Computed values

| Formula | Space group | Case | Functional | Remark | Result |
|---|---|---|---|---|---|
| amorphous In-Ga-Zn oxide (In:Ga:Zn = 1:4:1) | - | Zn atom (bonded to 5 O at 2.00 to 2.31 Å), defect-free, quenched sample 3 | LAK on r2SCAN geometries | such values missed their lab check; a learned potential made the glass | quadrupole coupling C_Q of ⁶⁷Zn 27.6 MHz |
| SiO₂(101) (α-cristobalite) with a surface hydroxyl density of 4.9 nm⁻² in the form of single silanols | - | etch step (*NH)3SiF + HF(g) + HF(g) → (*NH)2SiF2 + *NH2 + HF(g) (HF breaking the Si-N back bond, with a second HF as the proton's relay; NH in place of three of the site's O neighbours), in-plane supercell area: 1.63 nm2 | transition-state theory on RPBE//r2SCAN+rVV10 | r2SCAN+rVV10 missed its lab check on barriers; a higher saddle may lie on the way; the products lie above the transition state; the saddle covers only a later part of the step; this method's largest rise lies between other states | log10 of the rate constant of crossing the barrier in s⁻¹ (from the adsorbed state, 25 °C) 4.3; log10 of the rate constant of crossing the barrier in s⁻¹ (from the adsorbed state, 250 °C) 7.8; log10 of the rate constant of crossing the barrier in s⁻¹ (from the adsorbed state, 600 °C) 9.7 |
| Al(iPr-amd)(CH3)2 adsorbed on Al/Cu-terminated η2-CuAl(001) (axes b < c < a) | - | iPr-amd: N,N'-diisopropylacetamidinate | detailed balance with unit sticking on rev-vdW-DF2 | this method missed its lab check on binding energies | log10 of the desorption rate constant in s⁻¹ (200 °C) 9.1; log10 of the desorption rate constant in s⁻¹ (300 °C) 11.4; log10 of the desorption rate constant in s⁻¹ (400 °C) 12.9 |
| bare CoSi2(111), ending in a Si-Co-Si trilayer | - | C atom (bonded to 3 H and O; one of 4 alike) of intact adsorbed Ti(OMe)4, coverage 0.91 per nm² | r2SCAN on r2SCAN+rVV10 geometries | - | Bader charge of C (ground state) 0.41 e; Bader charge of C (with the core hole, counting its charge) -0.65 e; adsorbate's gain of Bader electrons with the core hole (which overstates the charge transfer) 0.58; range of the initial-state C 1s shifts over the like atoms (highest less lowest) 0.14 eV |
| surface reaction CH₃OH* → CH₃* + OH* on the (101̄5) facet of Ru precovered with 1.8 acac nm⁻² | - | 1.69 nm² cell, acac: acetylacetonate | optB88-vdW//rev-vdW-DF2 | the same calculation in rev-vdW-DF2 missed its lab check on clean surfaces' barriers; the barrier may be too high, as the path starts above the reactants' lowest state; the clean surface was searched harder than the layer; the clean surface's cell may differ in width | energy of the transition state less that on the clean surface, both relative to the gas 0.26 eV |
| Si(OEt)4 adsorbed on bare θ-TaN(0001), ending in Ta | - | coverage 1.12 per nm², intact | rev-vdW-DF2 | the same calculation in r2SCAN+rVV10 missed its lab check; the surface is metastable, as it has a lower form; at best metastable, as a reacted form is lower in r2SCAN+rVV10 | adsorption energy (negative if bound) -2.52 eV |
| monoclinic HfO₂ | P2₁/c, No. 14 | Nᵢ–Ti_Hf pair, charge -1, on the O site with 3 Hf at 2.04 to 2.14 Å, atom: Ti with 7 O at 1.94 to 2.50 Å and 1 N at 1.98 Å, part of the defect | PBEsol ΔSCF on r2SCAN geometries | such values missed their lab check, which had only other elements | core-level Ti 2p binding-energy shift (relative to Ti on Hf's site at charge 0) -0.97 eV |
| heavily magnesium-doped 3C-SiC (F-43m, doping concentration 3.0×10²¹ cm⁻³, 6.25% C-site substitution) | - | neutral impurities periodically arranged on sites of 3m symmetry, undoped crystal's r2SCAN cell dimensions, no spin-orbit interaction | LAK on r2SCAN geometries | not checked against measurements; another form is close in energy, and other methods may prefer it | band velocity relative to the undoped band's (corrected for the array's band folding, valence band, at the level that one hole per dopant would reach) 0.99; spectral weight kept by the unfolded band (valence band, at the level that one hole per dopant would reach) 57 %; share of the band on Mg (valence band, at the level that one hole per dopant would reach) 0.4 %; share of the band on the replaced atom before doping (valence band, at the level that one hole per dopant would reach) 4.5 % |
| (0001)-oriented wurtzite Al₀.₆₇Sc₀.₃₃N between shorted (110)-oriented molybdenum electrodes | - | 8 cation planes thick, ordered alloy with zigzag chains of the rarer cation, bcc Mo strained to fit the film, single domain, with Ti in place of the metal of the electrode's first plane at its top interface, polarized toward the top interface, at the interface that the polarization points toward | r2SCAN+rVV10 | not checked against measurements; an interface reacted | areal density of contacts from the film's N to the electrode's Ti 12.1 per nm²; shortest length of contacts from the film's N to the electrode's Ti 1.96 Å; mean length of contacts from the film's N to the electrode's Ti 2.11 Å; areal density of contacts from the film's N to the electrode's Mo 1.2 per nm²; shortest length of contacts from the film's N to the electrode's Mo 2.26 Å; mean length of contacts from the film's N to the electrode's Mo 2.26 Å |
| the reaction (CH3)2NNH2* → N(CH3)2* + NH2* on Mo(110) precovered with 1.7 C6H6 per nm² | - | 1.75 nm² cell | RPBE//rev-vdW-DF2 | - | activation barrier from the adsorbed reactant 0.23 eV |
| layered hexagonal ZnO alloyed with Li and In (25% and 25% of the cation sublattice, respectively), flat layers imposed | - | no applied stress, one SQS realization with cell contents Zn₂₄Li₁₂In₁₂O₄₈ | r2SCAN+rVV10 | - | mean Bader charge of Zn 1.29 e; mean Bader charge of Li 0.90 e; mean Bader charge of In 1.86 e; mean Bader charge of O -1.34 e |
| amorphous InGaZnO4 | - | reaction Zn-O + H2 → Zn-H + H-O of one molecule with one Zn-O bond, at one 1.99 Å bond picked as typical, with the attacked Zn bonded to 4 O, and the leaving O to 3 Zn and 1 In at angles of 107°, 108° and 126° to the bond, at the transition state | r2SCAN+rVV10 | a learned potential made the glass; other bonds change too; reducing the cations instead may be far more favourable | Bader charge of the attacked Zn 1.27 e; Bader charge of the leaving O -1.23 e; Bader charge of the molecule's attacking H -0.31 e; Bader charge of the transferred H 0.29 e |
| amorphous In-Zn oxide (In:Zn = 1:1) | - | Zn atom (bonded to 4 O; 3.51 Å from the defect) at an O vacancy holding one H (charge +1; as H on metal; the missing O was bonded to 1 In and 2 Zn; nearest metals Zn at 1.8 Å, In at 2.1 Å, Zn at 2.4 Å, Zn at 3.4 Å and Zn at 3.5 Å) | LAK on r2SCAN geometries | such values missed their lab check; a learned potential made the glass; the structure isn't a minimum in HSE06 | quadrupole coupling C_Q of ⁶⁷Zn 34.0 MHz |
| α-Al₂O₃ (0001) (hydroxylated, bridging OH: 15.3 nm⁻²) | - | Si atom (in a molecule with no bond to the surface; bonded to O and 3 C) of intact adsorbed SiMe3(OMe), areal coverage of 0.73 per square nanometer | HSE06 ΔSCF on r2SCAN+rVV10 geometries | not checked against measurements | core-level Si 2p3/2 binding-energy shift (relative to Si bonded to O and 3 C in gaseous SiMe3(OMe)) -0.55 eV |
| amorphous In-Ga-Zn oxide (In:Ga:Zn = 2:3:1) | - | O atom (neighbours Ga at 1.99 Å (which has 5 O), Ga at 2.01 Å (6 O), In at 2.17 Å (5 O), In at 2.49 Å (6 O); 2.28 Å from the defect) at an O vacancy with one H 2.3 Å away (charge 0; as H on metal; the missing O was bonded to 2 In and 1 Ga; the metals nearest to the vacant site are Ga at 1.6 Å, In at 1.9 Å, In at 3.3 Å, In at 3.4 Å and Ga at 3.6 Å) | r2SCAN | a learned potential made the glass; this form is never the stable one in HSE06 | net s spin on the atom (in its PAW sphere) 0.006 electrons; net p spin on the atom (in its PAW sphere) 0.074 electrons |
| HfSi | Pnma, No. 62 | added Hf atom, having replaced one Si by kick-out, that Si pushed off its site | RPBE + defect scattering theory | not checked against measurements; only the initial slope, as a whole at.% may add far less; less reliable, as a host atom has left its site; spin-orbit coupling would change it | residual resistivity in the dilute limit (averaged over directions) 125 μΩ cm per at.% |